First-principles data

Crystal & Space group & Case & Functional & Remark & Formation energy [eV] \\
\hline
PdPtRuTa & Pmmm, orthorhombic & neutral Pt_{Ta}, 32-atom supercell, referenced to the pure elements & r2SCAN meta-GGA & - & 2.9 \\
Rb2CaZn2Se4 & C2/m & neutral Zn interstitial, 36-atom cell, from the pure elements & r2SCAN+D4 & doubtful: it includes the strain energy of another functional's geometry & 2.1 \\
ordered MgGa₁.₅Al₀.₅O₄ & C2/m, monoclinic & neutral V_{O} (next to 2 Ga and 2 Mg), 28-atom supercell, referenced to the pure elements & SevenNet-0+D3(BJ) (machine-learned potential) & - & 5.6 \\
KS₅Ta & P2₁/c, monoclinic & neutral Sᵢ, 56-atom supercell, referenced to the pure elements & DFT (PBEsol) & - & 0.5 \\
C₃HfTaV & P3m1, trigonal & neutral Ta_{V} (site 2 of 2), 48-atom supercell, referenced to the pure elements & HSE06 hybrid DFT & doubtful: it includes the strain energy of another functional's geometry & -1.0 \\
In6Ga2N5As3 & P3m1 & neutral O interstitial, 48-atom cell, from the pure elements & r2SCAN meta-GGA & doubtful: the cells may differ in a second way, such as a distortion that only some of them made, so their differences needn't come from the stated change & -2.3 \\
ordered Ta₀.₈₇₅Nb₀.₁₂₅C & P2/m, monoclinic & neutral V_{Ta} (site 3 of 5), 32-atom supercell, referenced to the pure elements & PET-OMat-S (machine-learned potential) & - & 3.8 \\
MnNi₂Pd₉ & P4/mmm, tetragonal & neutral Mn_{Pd} (site 1 of 4), 48-atom supercell, referenced to the pure elements & PET-OMat-S (machine-learned potential) & - & -0.2 \\
Ga2AlP3 & P3m1 & neutral Al vacancy (site 1 of 2), 36-atom cell, from the pure elements & DFT (PBEsol) & - & 4.8 \\
PtRu₃Si₄Y₂ & P4̄m2, tetragonal & neutral V_{Ru} (site 1 of 3), 30-atom supercell, referenced to the pure elements & r2SCAN meta-GGA & - & 2.5 \\
ordered Ta₃W₀.₅Mo₀.₅ & I4/mmm, tetragonal & neutral W_{Mo}, 32-atom supercell, referenced to the pure elements & DFT (PBEsol) & - & 0.2 \\
YSiO & R-3m & neutral Si vacancy, 24-atom cell, from the pure elements & MACE-MPA-0+D3(BJ) (machine-learned potential) & - & 1.8 \\
Cd4HgZnTe6 & Cm & neutral Zn-on-Cd antisite (site 2 of 4), 36-atom cell, from the pure elements & PBEsol+D3 & doubtful: it includes the strain energy of another functional's geometry & 0.3 \\
AuIn₃S₈Sn₂ & R3m, rhombohedral & neutral V_{S} (next to 3 In and 1 Sn), 28-atom supercell, referenced to the pure elements & r2SCAN+D3(BJ) & - & 1.7 \\
Co₂Si₂Y & I4/mmm, tetragonal & neutral V_{Y}, 25-atom supercell, referenced to the pure elements & DFT-LDA & doubtful: it includes the strain energy of another functional's geometry & 5.0 \\
Cu₈Mg₃Y & Cm, monoclinic & neutral V_{Cu} (site 4 of 4), 36-atom supercell, referenced to the pure elements & DFT (PBEsol) & - & 1.4 \\
CrAu12In3 & P4/mmm & neutral In vacancy (site 1 of 2), 32-atom cell, from the pure elements & DFT (PBEsol) & - & 0.9 \\
In7Te & Fm-3m & neutral In interstitial, 32-atom cell, Te-rich & PET-MAD-S 1.6 (machine-learned potential) & - & 0.8 \\
PtSiTi & P6₃mc, hexagonal & neutral V_{Si}, 36-atom supercell, referenced to the pure elements & HSE06 hybrid DFT & doubtful: it includes the strain energy of another functional's geometry & 3.3 \\
ordered Sc₂Hf₀.₅Ti₀.₅O₅ & Cm, monoclinic & neutral V_{O} (site 5 of 10), 48-atom supercell, referenced to the pure elements & r2SCAN+D3(BJ) & - & 7.0 \\
Sn₄Ti₅ & P6₃/mcm, hexagonal & neutral V_{Sn} (9-fold site), Ti-rich environment, 36 atoms per supercell & HSE06 hybrid DFT & doubtful: it includes the strain energy of another functional's geometry & 3.0 \\
Mg₁₁NiSr & C2/m, monoclinic & neutral V_{Ni}, 52-atom supercell, referenced to the pure elements & r2SCAN meta-GGA & - & 0.8 \\
Bi₂FeSc₃Zr₃ & P6̄2m, hexagonal & neutral V_{Sc}, 27-atom supercell, referenced to the pure elements & HSE06 hybrid DFT & doubtful: it includes the strain energy of another functional's geometry & 1.3 \\
Y4GaTeSe2 & P2/m & neutral Ga-on-Te antisite, 32-atom cell, from the pure elements & SevenNet-0 (machine-learned potential) & - & 1.5 \\
InNOZn & Pca2₁, orthorhombic & neutral In_{Zn}, 32-atom supercell, referenced to the pure elements & DFT (PBEsol) & - & 0.5 \\
MgPt₆Ti & P4/mmm, tetragonal & neutral V_{Mg}, 32-atom supercell, referenced to the pure elements & r2SCAN meta-GGA & - & 3.4 \\
Zr7TiN8 & P4/mmm & neutral N vacancy (site 4 of 4), 32-atom cell, from the pure elements & HSE06 hybrid DFT & doubtful: it includes the strain energy of another functional's geometry & 3.5 \\
GeHfPt & P31m, trigonal & neutral V_{Hf}, 27-atom supercell, referenced to the pure elements & DFT (PBEsol) & - & 2.5 \\
G-phase Al₁₆Co₇Ti₆ & - & neutral V_{Co} (site 1 of 2), 29-atom supercell, referenced to the pure elements & DFT-LDA & doubtful: it includes the strain energy of another functional's geometry & 1.3 \\
LaYAuSi3 & Fmmm & neutral Y vacancy, 24-atom cell, from the pure elements & r2SCAN+SOC & doubtful: it includes the strain energy of another functional's geometry & 3.9 \\
In3GaAl4P8 & P3m1 & neutral Ga-on-In antisite (site 1 of 3), 48-atom cell, from the pure elements & PBEsol+D3 & doubtful: it includes the strain energy of another functional's geometry & -0.4 \\
CuTiO₃ (copper titanate) & P1̄, triclinic & neutral Ti_{Cu}, 30-atom supercell, referenced to the pure elements & r2SCAN+rVV10 & doubtful: it includes the strain energy of another functional's geometry & -6.1 \\